Computed values

According to a thermal average over PBEsol's bands (fitted to HSE06's), Th3P4-type Ti3N4 (I-43d, #220) (carriers: electrons) has an electrons' conductivity mass of 0.45 mₑ.